* tantalum pentoxide (Ta$_{2}$O$_{5}$), slab cut parallel to the (010) plane, about 13 Å thick, with Se for the outermost O: GGA-PBEsol mean nearest-neighbour (NN) spacing 2.107 Å, out-of-plane distance between the outermost atoms 13.69 Å, first-neighbor distance from a substitutional site to the film's host atoms 2.559 Å
* HfZrSe$_{2}$Te$_{2}$ (P2/m), 2D form, 1 layer: r2SCAN+D3(BJ) mean nearest-neighbour (NN) spacing 2.745 Å, out-of-plane distance between the outermost atoms 3.650 Å, lattice constant a 3.883 Å, lattice parameter b 6.713 Å
* MgCd3S2Se2 (Cm), (010) surface, 8.4 Å film: GGA-PBEsol mean nearest-neighbour (NN) spacing 2.481 Å, film thickness t from the outermost nuclear positions 6.998 Å, shortest interatomic contact 2.392 Å
* ScIn2N3 (Cmc21), (100) surface, 5.3 Å film: r²SCAN mean nearest-neighbour (NN) spacing 2.077 Å, film thickness t from the outermost nuclear positions 3.458 Å, shortest interatomic contact 2.067 Å
* (101)-oriented CaCo$_{2}$Ge$_{2}$ surface (I4/mmm), 3.7 Å film: GGA-PBE mean nearest-neighbour (NN) spacing 2.419 Å, film thickness t from the outermost nuclear positions 3.442 Å, shortest interatomic contact 2.288 Å
* (10-10)-oriented wurtzite beryllium oxide surface, 18.7 Å film: GGA-PBEsol mean nearest-neighbour (NN) spacing 1.616 Å, film thickness t from the outermost nuclear positions 17.05 Å, shortest interatomic contact 1.502 Å
* W3Mo (Cmmm), (010) surface, 6.7 Å film: GGA-PBEsol mean nearest-neighbour (NN) spacing 2.667 Å, film thickness t from the outermost nuclear positions 4.321 Å, shortest interatomic contact 2.662 Å
* AgAl3, (100) film, about 10 Å thick ({111} on the underlying cubic axes), with In for the outermost Al: GGA-PBE mean nearest-neighbour (NN) spacing 2.830 Å, out-of-plane distance between the outermost atoms 10.66 Å, first-neighbor distance from a substitutional site to the film's host atoms 2.835 Å
* (110)-oriented beta-tin surface, 8.4 Å film: GGA-PBE mean nearest-neighbour (NN) spacing 3.014 Å, film thickness t from the outermost nuclear positions 6.293 Å, shortest interatomic contact 3.014 Å
* orthorhombic Bi2Se3 (Pnma), (001) surface, 22.9 Å film: GGA-PBE mean nearest-neighbour (NN) spacing 2.770 Å, film thickness t from the outermost nuclear positions 21.87 Å, shortest interatomic contact 2.697 Å
* (001)-oriented ordered NiGe$_{0.5}$Si$_{0.5}$ surface (P2$_{1}$), 4.6 Å film: GGA-PBEsol mean nearest-neighbour (NN) spacing 2.329 Å, film thickness t from the outermost nuclear positions 3.213 Å, shortest interatomic contact 2.269 Å
* NiIn4 (Ccce), (110) surface, 5.6 Å film: GGA-PBE mean nearest-neighbour (NN) spacing 2.622 Å, film thickness t from the outermost nuclear positions 3.318 Å, shortest interatomic contact 2.461 Å
* cadmium selenide (CdSe), slab cut parallel to the (110) plane, about 9 Å thick, with Te for the outermost Se: GGA-PBEsol mean nearest-neighbour (NN) spacing 2.634 Å, out-of-plane distance between the outermost atoms 7.415 Å, first-neighbor distance from a substitutional site to the film's host atoms 2.735 Å
* Li2BiNbO6 (R-3), (11-20) surface, 7.9 Å film: GGA-PBE mean nearest-neighbour (NN) spacing 1.947 Å, film thickness t from the outermost nuclear positions 7.241 Å, shortest interatomic contact 1.773 Å
* (110)-oriented NiCuAl$_{2}$ surface (P4/mmm), 4.1 Å film: GGA-PBEsol mean nearest-neighbour (NN) spacing 2.467 Å, film thickness t from the outermost nuclear positions 2.147 Å, shortest interatomic contact 2.436 Å
* pilsenite (Bi$_{4}$Te$_{3}$), (11-20)-oriented surface, 6.7 Å film: GGA-PBEsol mean nearest-neighbour (NN) spacing 3.017 Å, film thickness t from the outermost nuclear positions 4.497 Å, shortest interatomic contact 2.977 Å
* (11-20)-oriented ordered PbSe$_{0.5}$Te$_{0.5}$ surface (R-3m), 9.0 Å film: GGA-PBE mean nearest-neighbour (NN) spacing 2.939 Å, film thickness t from the outermost nuclear positions 7.155 Å, shortest interatomic contact 2.884 Å
* (010)-oriented TaNbAsP surface (Imm2), 5.1 Å film: GGA-PBE mean nearest-neighbour (NN) spacing 2.520 Å, film thickness t from the outermost nuclear positions 3.422 Å, shortest interatomic contact 2.462 Å
* ordered Hf$_{0.5}$Zr$_{0.5}$S$_{3}$ (Pm), 2D form, 2 layers: PBE+D3(BJ) mean nearest-neighbour (NN) spacing 2.343 Å, out-of-plane distance between the outermost atoms 14.73 Å, mean layer spacing 8.845 Å
* (001)-oriented B33 ZrNi surface, 8.1 Å film: GGA-PBE mean nearest-neighbour (NN) spacing 2.576 Å, film thickness t from the outermost nuclear positions 5.953 Å, shortest interatomic contact 2.565 Å
* GaAlSb2 (Cm), (010) surface, 4.4 Å film: GGA-PBE mean nearest-neighbour (NN) spacing 2.645 Å, film thickness t from the outermost nuclear positions 2.843 Å, shortest interatomic contact 2.640 Å
* ZnSiN2 (R-3m), (11-20) surface, 7.1 Å film: GGA-PBE (remark: doubtful: the cell's symmetry or starting geometry may have kept it from a lower structure) mean nearest-neighbour (NN) spacing 1.915 Å, film thickness t from the outermost nuclear positions 5.876 Å, shortest interatomic contact 1.823 Å
* orthorhombic PtSi (Pnma), (010) surface, 7.3 Å film: GGA-PBE mean nearest-neighbour (NN) spacing 2.390 Å, film thickness t from the outermost nuclear positions 5.398 Å, shortest interatomic contact 2.362 Å
* (10-10)-oriented Pb$_{3}$S$_{2}$Se surface (P-3m1), 11.0 Å film: GGA-PBEsol mean nearest-neighbour (NN) spacing 2.764 Å, film thickness t from the outermost nuclear positions 9.445 Å, shortest interatomic contact 2.655 Å
* (100)-oriented YFe$_{2}$Si$_{2}$ surface (I4/mmm), 7.8 Å film: GGA-PBEsol (remark: doubtful) mean nearest-neighbour (NN) spacing 2.384 Å, film thickness t from the outermost nuclear positions 6.041 Å, shortest interatomic contact 2.220 Å
* (0001)-oriented rhombohedral indium oxide surface, 7.4 Å film: GGA-PBE mean nearest-neighbour (NN) spacing 2.089 Å, film thickness t from the outermost nuclear positions 4.965 Å, shortest interatomic contact 2.010 Å
* (11-20)-oriented CdHgSSe surface (R3m), 8.6 Å film: r²SCAN mean nearest-neighbour (NN) spacing 2.535 Å, film thickness t from the outermost nuclear positions 7.146 Å, shortest interatomic contact 2.489 Å
* AlNbO4 (Pbcn), (010) surface, 5.6 Å film: r²SCAN mean nearest-neighbour (NN) spacing 1.795 Å, film thickness t from the outermost nuclear positions 4.397 Å, shortest interatomic contact 1.755 Å
* (010)-oriented ordered NbAs$_{0.5}$P$_{0.5}$ surface (Cm), 5.1 Å film: GGA-PBE mean nearest-neighbour (NN) spacing 2.487 Å, film thickness t from the outermost nuclear positions 3.795 Å, shortest interatomic contact 2.396 Å
* (10-10)-oriented ZrTi$_{2}$N$_{3}$ surface (P-3m1), 8.0 Å film: GGA-PBEsol mean nearest-neighbour (NN) spacing 2.017 Å, film thickness t from the outermost nuclear positions 6.770 Å, shortest interatomic contact 1.924 Å
* (100)-oriented MoGaAs surface (I4mm), 8.2 Å film: GGA-PBEsol mean nearest-neighbour (NN) spacing 2.606 Å, film thickness t from the outermost nuclear positions 6.942 Å, shortest interatomic contact 2.537 Å
* (100)-oriented GaIn$_{2}$NAs$_{2}$ surface (I-4m2), 8.0 Å film: GGA-PBE mean nearest-neighbour (NN) spacing 2.326 Å, film thickness t from the outermost nuclear positions 6.741 Å, shortest interatomic contact 2.147 Å